First-principles data

Q: What does OFR2 give for rhombohedral Ga5Ni2RhRu2 in R-3m (ε_[0001] = +1%, uniaxial)?
A: The reflectance at 589 nm is 47.64 %, the optical constant n at 589 nm is 2.837, the extinction coefficient at 589 nm is 2.637, the optical constant n at 193 nm is 2.555 and the extinction coefficient at 193 nm is 2.384.

Task: estimate the PBEsol+DMFT result for TiWNbC3 in P3m1.
Answer: largest long-lived d-shell local moment in the paramagnetic state 0.056 Bohr magnetons, maximum equal-time d-shell moment 1.649 Bohr magnetons and quasiparticle mass enhancement 1/Z 1.040

Task: estimate the HSE06 result for orthorhombic Sc8AsP5S2 in Immm.
Answer: theoretical energy band gap 0.00 eV

Q: What does PBEsol give for tetragonal Cd8Ge in I4/mmm?
A: The density of electronic states g(E) within roughly 0.2 eV on either side of the Fermi level is 0.283 states/eV per atom.

Task: estimate the PBEsol result for orthorhombic Ga2PdCo2IrMn2 in Pmmm.
Answer: cell volume per atom 12.7 Å^3/atom

Q: What does r2SCAN+rVV10 give for monoclinic C2H4N2NiSe4 in P21/c?
A: The electron effective mass is 2.34 m_0.

Q: What does r²SCAN give for Fe2ZnAl in I4/mmm (spins alternating (110) planes)?
A: The density of electronic states g(E) within roughly 0.4 eV on either side of the Fermi level is 0.737 states/eV per atom, the degree of spin polarisation around EF is 17.61 %, the largest single-site spin moment (m_max) is 2.726 Bohr magnetons and the ΔE relative to the FM-initialized calculation is 187.6 meV per Fe atom.

Task: estimate the r²SCAN result for orthorhombic triiron boride in Pnma (+2% equibiaxial strain in (010), other strain components zero).
Answer: density of electronic states g(E) within roughly 0.4 eV on either side of the Fermi level 0.496 states/eV per atom, degree of spin polarisation around EF -41.02 % and largest single-site spin moment (m_max) 2.824 Bohr magnetons

Q: What does optPBE-vdW give for tetragonal Al4Au3Ru in P4/mmm?
A: The heat of formation is -0.35 eV per atom.

Task: estimate the PET-MAD-S 1.6 (machine-learned potential) result for tetragonal In2Ag2Y in I4/mmm.
Answer: heat of formation -0.27 eV per atom

Task: estimate the LAK result for monoclinic MoNb2HfC4 in C2/m (ε_[001] = +0.75%, uniaxial).
Answer: theoretical energy band gap 0.00 eV

Q: What does LDA give for orthorhombic Mn2ScB6 in Immm (AFM, alternating (110) planes)?
A: The magnetic moment per atom is 0.00 μB per atom.